DFT results

crystal	case	method	remark	optical transition level for charge +1 → 0 above EV of 4H-SiC [eV]	E(q = 0, geometry of q = +1) − E(q = 0, relaxed geometry) [eV]	mass-weighted distortion ΔQ (+1/0) [amu^½ Å]
interstitial carbon near the 4H-SiC(11̄00)/SiO₂ interface	1.1 Å into amorphous SiO₂ from interface 1, bonded to 1 C + 1 O at charge +2 and to 1 O at charge -2	hybrid DFT (HSE06)	one site in one model; includes a wider rearrangement of the stack; its rebonding leaves an atom further out short of a bond; this method missed its lab check	2.15	0.65	1.6